DFT results

ordered Cd0.8Zn0.2S0.4Te0.6 in R3m by Stillinger-Weber (force field) => volume 29.0 A^3/atom
W2Mo in Cmmm by r2SCAN+D3(BJ) => volume 15.6 A^3/atom